Calculated properties

an O vacancy with added N near the interface of amorphous HfO2 on amorphous In3GaZn2O8, 2.9 Å into the amorphous In3GaZn2O8 from interface 1 by DFT-r2SCAN (remark: one site in one model; shallow levels aren't counted; the passivant doesn't stay bonded at the defect; includes a wider rearrangement of the stack; a more oxidized form may be more stable; its depth differs with its charge) -> thermodynamically stable charge state with E_F at the valence band maximum of amorphous In₃GaZn₂O₈ 5 e